First-principles data

- splitting of surface-bound N2H4 into surface-bound NH2NH and one hydrogen adatom on rhodium (111) precovered with methylcyclopentadienyl at an areal density of 1.9 nm⁻², slab area 1.57 × 10⁻¹⁴ cm² per cell: RPBE//rev-vdW-DF2 (remark: not checked against measurements) ΔE_rxn (species adsorbed separately) -0.03 eV
- amorphous HfO2 with 6.7 OH per nm², reaction O-H* + Si2Cl6 → O-Si(SiCl3)Cl2* + HCl (first ligand exchange; SiCl3 = trichlorosilyl), 1.19 nm² cell: r²SCAN+rVV10 (remark: not checked against measurements; one patch of a glass that a learned potential made; other bonds change too) net energy change from isolated reactants to isolated products -0.91 eV, E(adsorbed products before desorption) − E(separated reactants) -1.15 eV, desorption energy E_des of the gaseous product 0.24 eV
- CH3CH2CH2CH* → CH3CH2CH2C* + H* step on a θ-CuAl2(101) slab with mixed Al/Cu termination: r²SCAN+rVV10//rev-vdW-DF2 (remark: not checked against measurements) ΔE_rxn (species adsorbed separately) 0.32 eV
- CHCHCHCHCCHCH* → CHCHCCHCHCHC* + H* on the Ni/Si-terminated NiSi(010) surface (lattice parameters b < a < c): r²SCAN+rVV10//rev-vdW-DF2 (remark: not checked against measurements; the surface itself rearranges) ΔE_rxn (species adsorbed separately) -0.82 eV
- CHCCH(CH)O* → CHCHO* + CHC* on Ir(100): RPBE//rev-vdW-DF2 (remark: not checked against measurements) ΔE_rxn (species adsorbed separately) -0.77 eV
- W(110) clean surface, reaction TiCl3* → TiCl2* + Cl* (further dissociation; following TiCl4 → TiCl3* + Cl*; the grafted Ti is bonded to four W of the surface), slab model with a 1.13 nm² lateral cell: r²SCAN+rVV10 (remark: not checked against measurements; the starting surface has a lower form) energy change of the reaction -0.12 eV, reaction energy for forming the product at the most favourable site found -0.55 eV
- splitting of adsorbed SiH3N(C(CH3)(NCH3))(CH3) into surface-bound SiH3 and N,N'-dimethylacetamidinate fragments on the CoSi2(110) face terminated by both cobalt and silicon, Me-amd: N,N'-dimethylacetamidinate: optB88-vdW//rev-vdW-DF2 (remark: not checked against measurements) ΔE_rxn (species adsorbed separately) -1.51 eV
- dissociation of SiH2Cl2* into SiHCl2* and H* on the Si-terminated TaSi2(10-12) surface precovered with 11.8 Si atoms/nm², slab area 1.53 × 10⁻¹⁴ cm² per cell: optB88-vdW//rev-vdW-DF2 (remark: not checked against measurements) ΔE_rxn (species adsorbed separately) -1.03 eV
- (111)-oriented germanium in which every top surface atom carries one H atom, etch step H(g) → H (on the site's own Ge), with the surface's Ge-Ge (the named bond) parted (the first reaction of H• near the Ge-Ge back bond of (*Ge)2GeH2; once the site has reacted with 1 H2), simulation box with 1.25 nm² in-plane area: rev-vdW-DF2//r²SCAN+rVV10 (remark: not checked against measurements) energy of the product state with respect to the non-interacting reactants -1.48 eV
- TiN(111), with a full layer of NH in the places of the next N, reaction N-TiCl3* + NH2 → N-TiCl2(NH2)* + Cl (ligand's substitution by a radical; following N-H* + TiCl4 → N-TiCl3* + HCl; the grafted Ti is bonded to one N and two NH of the surface), 0.93 nm² cell: rev-vdW-DF2//r²SCAN+rVV10 (remark: not checked against measurements) E(separated products) − E(separated reactants) 0.61 eV
- amorphous TiSi2O6, reaction Si-O + H2O → Si-OH + H-O of one molecule with one Si-O bond, lowest found in a search over such bonds: r²SCAN on r²SCAN+rVV10 geometries (remark: the same calculation in r2SCAN+rVV10 missed its lab check on reaction energies; a learned potential made the glass; the search is unsure in glasses with a metal) E(product) − E(empty glass) − E(free molecule) -0.94 eV
- the reaction CH3C* → CH3* + C* on Mo/Si-terminated tetragonal MoSi2(110): RPBE//rev-vdW-DF2 (remark: not checked against measurements) ΔE_rxn (species adsorbed separately) 1.07 eV